* Ca1 F6 Na1 V1 (space group P4$_2$nm): r2SCAN+U Θ$_{CW}$ 0.032 K
* FePO4 (space group Pbca): r2SCAN+U Θ$_{CW}$ -90 K; vs observed: FePO4 (trigonal, P3121): Curie-Weiss temperature = -60 K
* O11 P3 V2 (space group P$\bar{1}$): r2SCAN+U Θ$_{CW}$ 36 K
* Cr1 Pd1 S2 (space group P6$_3$/mmc): r²SCAN Θ$_{CW}$ -1100 K